Computed values

When one Hf atom on free-standing monolayer 1H-WS2 with one W vacancy (where it lands) is calculated with r²SCAN+rVV10, the Bader charge of Hf is 1.97 e, the Hirshfeld moment of Hf is 0.00 μB, the net spin moment is 0 μB, the shortest Hf-S distance is 2.49 Å and the shortest Hf-W distance is 3.20 Å.
We ran harmonic transition-state theory on RPBE//rev-vdW-DF2 on *CH2C(CH)O + *O → *CH2C(C)O + *OH on Ru(10-11) and found that its log10 of the forward rate constant in s⁻¹ (200 °C, per site at unit coverages) is -0.9, its log10 of the forward rate constant in s⁻¹ (300 °C, per site at unit coverages) is 1.5, its log10 of the forward rate constant in s⁻¹ (400 °C, per site at unit coverages) is 3.3 and its log10 of the backward rate constant in s⁻¹ (300 °C, per site at unit coverages) is 3.0.